According to r2SCAN, a dilute Au solute in Rh (Fm-3m) (remark: it replaces Rh) has an enthalpy of solution from the pure element of 0.74 eV, a solution energy at the solubility limit of 0.74 eV, a misfit volume ΔV of 3.6 Å³ per solute atom and a vacancy–solute binding energy at the most strongly binding neighbor site of 0.18 eV.
According to r2SCAN, an isolated Ca impurity in fcc Ir (Fm-3m) (remark: it replaces Ir) has an enthalpy of solution from the pure element of 0.66 eV, a solution energy at the solubility limit of 2.29 eV, a misfit volume ΔV of 5.7 Å³ per solute atom and a vacancy–solute binding energy at the most strongly binding neighbor site of 0.18 eV.
At the r2SCAN level, an isolated P impurity in Ir3 Si4 (Pnma) (remark: it replaces Si; with a chemical potential of -0.45 eV for the replaced atom) shows an enthalpy of solution from the pure element of 0.20 eV.
At the r2SCAN level, an isolated Ag impurity in Al3 Ti1 (I4/mmm) (remark: it replaces Al; with a chemical potential of -0.34 eV for the replaced atom) shows an enthalpy of solution from the pure element of 0.34 eV.
At the r2SCAN level, an isolated Al impurity in Hf1 Ni4 P2 (P4_2/mnm) (remark: it replaces Ni; with a chemical potential of -0.34 eV for the replaced atom) shows an enthalpy of solution from the pure element of -0.34 eV.
According to r2SCAN, an isolated Nb impurity in Hf4 N5 Sc1 (I4/m) (remark: it replaces Hf; with a chemical potential of -2.08 eV for the replaced atom) has an enthalpy of solution from the pure element of -0.75 eV.
At the r2SCAN level, a dilute La solute in Ta3AlC2 (P63/mmc) (remark: it replaces Ta; with a chemical potential of -1.0 eV for the replaced atom) shows an enthalpy of solution from the pure element of 2.63 eV.
At the r2SCAN level, an isolated Ti impurity in orthorhombic NiGe (remark: it replaces Ge; with a chemical potential of -0.23 eV for the replaced atom) shows an enthalpy of solution from the pure element of -0.03 eV.